compound & space group & system & theory & remark & E$_{strain}$ at tensile strain ε = 10% [meV/atom] & E$_{strain}$ at tensile strain ε = 11.2% [meV/atom] & E$_{strain}$ at tensile strain ε = 11.9% [meV/atom] & E$_{strain}$ at tensile strain ε = 12.5% [meV/atom] & E$_{strain}$ at tensile strain ε = 13.8% [meV/atom] & E$_{strain}$ at tensile strain ε = 15% [meV/atom] \\
\hline
cubic Co1 Si2 & Fm$\bar{3}$m & fluorite-type structure, in tension along [211], other stresses relaxed & r2SCAN & past the first instability in r2SCAN & 67.4 & 82.7 & 90.4 & 98.2 & 115.0 & 133.9 \\